## TiRuSi (space group Pnma, orthorhombic), substitutional arsenic impurity at the silicon site (AsSi), 1 in 8
r2SCAN results
substitution energy: 0.14 eV

## Hf₄BiAsP₂ (space group P6̄m2, hexagonal), substitutional tantalum impurity at the hafnium site (TaHf) (3-fold site), 1 in 16
r2SCAN results
substitution energy: 1.35 eV

## chalcopyrite zinc germanium arsenide, substitutional silicon impurity at the germanium site (SiGe), 1 in 10
PBEsol results
substitution energy: -0.17 eV

## BaNi2Al9 (space group P6/mmm), Cu substituting for Ni, 1 in 4
HSE06 results
substitution energy: 1.85 eV

## Ta10Ge7 (space group P-31m), Sn substituting for Ge (6-fold site), 1 in 14
PBEsol results
substitution energy: 2.36 eV

## YNb₂Pd₉ (space group P4/mmm, tetragonal), substitutional tungsten impurity at the niobium site (WNb), 1 in 8
rMS-RPBEl results
remark: doubtful: it includes the strain energy of another functional's geometry
substitution energy: 2.09 eV

## MgVO₃ (space group Cmcm, orthorhombic), substitutional bismuth impurity at the vanadium site (Bi_V), 1 in 8
LDA results
remark: doubtful: it includes the strain energy of another functional's geometry
substitution energy: 4.04 eV

## La₃Co₂In₄ (space group P3, trigonal), substitutional mercury impurity at the indium site (HgIn) (next to 3 In and 6 La), 1 in 12
r2SCAN results
substitution energy: -0.17 eV

## YPdSn (space group P31m, trigonal), substitutional platinum impurity at the palladium site (PtPd) (next to 6 Sn and 3 Y), 1 in 9
BLYP results
remark: doubtful: it includes the strain energy of another functional's geometry
substitution energy: -0.44 eV

## MgTiTa (space group P4/nmm, tetragonal), substitutional scandium impurity at the tantalum site (ScTa), 1 in 8
MS1 results
remark: doubtful: it includes the strain energy of another functional's geometry
substitution energy: 0.70 eV

## ReO3-type aluminium fluoride, substitutional gallium impurity at the aluminum site (GaAl), 1 in 16
PET-OMat-S+D3(BJ) (machine-learned potential) results
substitution energy: 4.05 eV

## Sr6NbO8 (space group I4/mmm), Cl substituting for O (6-fold site), 1 in 16
optPBE-vdW results
substitution energy: 4.45 eV